AlRbPBr (Cc), ε_biax = +1.5% in the (100) plane; PBEsol; strain energy 1.236 meV/atom; direction-averaged in-plane stress σ_ip (positive for tension) 0.452 GPa
CrBaO3 (P-3m1); PBE+U; highest spin magnetic moment among all atomic sites 2.860 Bohr magnetons
ScCuF2I2 (P4mm); LDA (remark: doubtful: the gap is so narrow that the bands may be crossed or inverted); theoretical minimum direct band gap 0.871 eV
Ir4CoCu4Al7 (Cmm2), -0.75% biaxial strain in the (100) plane; MACE-MPA-0 (machine-learned potential); mean atomic volume 13.3 A^3/atom